At the DFT-PBE level, ordered Sc0.75In0.25N (space group P2_1/m, #11) (uniaxial strain ∥ [100]: -1.5%) shows a harmonic average of the effective mass of holes over crystal directions of 0.562 m₀, an elastic strain energy of 2.733 meV atom⁻¹ and a stress along the uniaxial loading direction (positive for tension) of -4.886 GPa.